[HSE06-D3(BJ)//r²SCAN+rVV10] amorphous Si3N4 surface with 4.3 NH2 nm⁻² and 4.3 NH nm⁻², reaction N-H* + HfI4 → N-HfI3* + HI, 1.16 nm² periodic slab model (remark: r2SCAN+rVV10 missed its lab check on barriers; its edge-sharing tetrahedra may be unusually reactive; one patch of a glass that a learned potential made; the slab has a lower form): transition-state energy (relative to the separated reactants) = -1.82 eV
[r²SCAN-D4//PBE0-D3(BJ)] the gas-phase reaction [Ti(NHMe)4]2 → 2 Ti(NHMe)4 (remark: not checked against measurements): dissociation enthalpy at 298 K = 101.2 kJ/mol
[HSE06 on r²SCAN geometries] Si (Fd-3m, No. 227), zinc interstitial at the extrinsic Frank partial, Burgers vector 1/3⟨111⟩, line along ⟨110⟩, fault plane (111), core structure: 5/7 ring, with every atom fourfold, one defect per 15.4 Å of line (remark: the same calculation in r2SCAN missed its lab check): binding energy to the dislocation (positive if they attract, Fermi level 0.19 eV above the valence band) = 0.91 eV, binding energy to the dislocation (positive if they attract, Fermi level 0.8 eV above the valence band) = 1.51 eV
[ωB97X-D3(BJ)] gas-phase SnCl2 + Al(CH3)3 ligand-exchange product complex before dissociation into Sn(CH3)Cl and Al(CH3)2Cl, calculated as a singlet: entropy at 298 K and 1 bar relative to the separated reactants = -173.7 J/(mol K), Cl-Al distance (additional bond between the two reactants) = 2.29 Å, Cl-Al Mayer bond order (additional bond between the two reactants) = 0.64, total Hirshfeld charge on the first reactant's atoms = 0.10 e
[rev-vdW-DF2] cyclo[C(CH2CH3)(SiI)CHCHCHCH]* → EtCp* + SiI* on Ni/Si-terminated NiSi(111): C-Si distance in the transition state (breaking bond) = 2.84 Å, magnitude of the transition state's imaginary frequency (rigid slab) = 135 cm-1, net Bader charge on the adsorbate in the transition state = -1.07 e, zero-point correction to the forward barrier = -0.03 eV
[r²SCAN-D4//ωB97X-D3(BJ)] gaseous Ti(GeH3)Cl3, name: trichloro(germyl)titanium (remark: not checked against measurements): vertical ionization energy = 9.35 eV, adiabatic ionization energy (the cation is rearranged) = 8.32 eV, vertical electron affinity = 1.89 eV, adiabatic electron affinity = 2.49 eV, anion vertical detachment energy = 2.76 eV
[LDA] rock salt AlN with Gd on 25% of the cation sites, stress-free, one quasi-random Al36Gd12N48 cell (remark: not checked against measurements): lattice constant a = 4.328 Å
[PBEsol ΔSCF on HSE06 geometries] HfO2/SiO2 on (001) Si0.75Ge0.25 coherently strained to silicon, Si atom (bonded to 2 Si at 2.34 Å and 2 Ge at 2.38 to 2.39 Å; 3.3 Å from the defect's centre; 7.2 Å into the Si0.75Ge0.25 from the Si0.75Ge0.25/SiO2 interface at the channel's upper face) at interstitial H (charge +1; 6.6 Å into the Si0.75Ge0.25 from the Si0.75Ge0.25/SiO2 interface at the channel's lower face) in a stack (remark: atoms' shifts narrowly missed their lab check; one small model of the interface; the alloy is an ordered stand-in; the frozen core made Si's shifts 12% too large in test molecules): core-level Si 2p binding-energy shift (relative to the mean line inside the Si0.75Ge0.25 without the defect) = 0.30 eV, initial-state part of the Si 2p shift (relative to the mean line inside the Si0.75Ge0.25 without the defect) = 0.33 eV, final-state (screening) part of the Si 2p shift (relative to the mean line inside the Si0.75Ge0.25 without the defect) = -0.03 eV